Simulation summary

formula	symmetry	theory	result
monoclinic As2AuO7Sc	C2, no. 5	r2SCAN shifted to the HSE06 gap + spin-orbit coupling	refractive index n at 28° from [100] (λ = 589 nm) 1.93; refractive index at 589 nm for light polarized along b 1.97; principal index of refraction at λ = 589 nm with vibration direction 39° from c 2.01
tetragonal Al4Ir3La2Ni	P-4m2, no. 115	r2SCAN meta-GGA	spectral position of the reflectivity minimum 570 nm; reflectivity at the bottom of the spectral dip 49 %
rhombohedral chromium(III) fluoride (CrF3)	R-3, no. 148	r2SCAN+U+rVV10	net magnetization 0.75 Bohr magnetons per atom
Ag3AuF6	P21/c	r2SCAN shifted to the HSE06 gap	calculated onset energy in excess of the band gap Eg 0.09 eV; photon energy at which the direct absorption coefficient reaches 10 μm⁻¹ 2.38 eV; α_direct at λ = 589 nm 0.00 per μm; ideal solar cell efficiency for a 0.5 μm thick absorber with direct absorption only 17.1 %
monoclinic Ca8Cu2In	C2/m, no. 12	r2SCAN meta-GGA	volume-normalised absorption cross-section of a small spherical particle in water over 400–700 nm 47 μm²/μm³; volume-normalised absorption cross-section of a small spherical particle in water over 700–1350 nm 5.7 μm²/μm³
trigonal Cs3F9Hg2	P-3m1, no. 164	r2SCAN meta-GGA	cesium 5p occupation number per atom 6.0; Cs 5p-band center vs. VBM (occupied states) -5.26 eV; mercury 5d occupation number per atom 9.6; Hg 5d-band center vs. VBM (occupied states) -5.19 eV; fluorine 2p occupation number per atom 5.7; F 2p-band center vs. VBM (occupied states) -2.24 eV
tetragonal Mn7N2Sn	P4/mmm, no. 123	r2SCAN meta-GGA	11 component of the elastic stiffness tensor in Voigt notation 210 GPa; 12 component of the elastic stiffness tensor in Voigt notation 59.3 GPa; 13 component of the elastic stiffness tensor in Voigt notation 50.3 GPa; 33 component of the elastic stiffness tensor in Voigt notation 187 GPa; 44 component of the elastic stiffness tensor in Voigt notation 58.0 GPa; 66 component of the elastic stiffness tensor in Voigt notation 65.7 GPa
Y3RhAg2In3	P-62m	r2SCAN meta-GGA	indium 5s occupation number per atom 1.2; band center ε_5s − EF of occupied In states -5.83 eV; indium 5p occupation number per atom 2.4; band center ε_5p − EF of occupied In states -2.30 eV
monoclinic Sb2Te5	C2/m, no. 12	r2SCAN+rVV10 shifted to the HSE06 gap	calculated onset energy in excess of the band gap Eg 0.12 eV; photon energy at which the direct absorption coefficient reaches 10 μm⁻¹ 1.57 eV; α_direct at λ = 589 nm 58 per μm; ideal solar cell efficiency for a 0.5 μm thick absorber with direct absorption only 18.8 %
monoclinic Al2Au8Cr	C2/m, no. 12	r2SCAN meta-GGA	magnetic moment on the chromium atom 3.79 μ_B
tetragonal AlPt5Sc	P4/mmm, no. 123	r2SCAN meta-GGA	mean imaginary part of the interband dielectric function from 800 to 2500 nm 27
cubic CeCs2F6Li	Fm-3m, no. 225	r2SCAN+U	ΔE_hull 50 meV atom⁻¹; theoretical density 4.90 g/cm^3
orthorhombic AlF6NaSr	Pna21, no. 33	r2SCAN meta-GGA	calculated VBM–CBM gap 8.19 eV
rhombohedral GaInPdSr	R3m, no. 160	r2SCAN meta-GGA	worst-axis resistivity scaling figure of merit ρ0 × λ 18.0 ×10⁻¹⁶ Ω m²
C8H20I4N2O2Pb	C2/c	r2SCAN+rVV10	electric field gradient Vzz at N -1.32 ×10²¹ V/m²; asymmetry parameter of the electric field gradient at N 0.92; magnitude of the N quadrupole coupling constant 0.652 MHz; highest N NQR frequency 0.638 MHz; electric field gradient Vzz at Pb -4.47 ×10²¹ V/m²; asymmetry parameter of the electric field gradient at Pb 0.71
monoclinic bismuth oxyfluoride (BiOF)	P21/c, no. 14	r2SCAN meta-GGA	electron mass 13° off the [101] direction 0.54 m0; electron effective mass along b 0.87 m0; electron mass 12° off the [10−1] direction 1.8 m0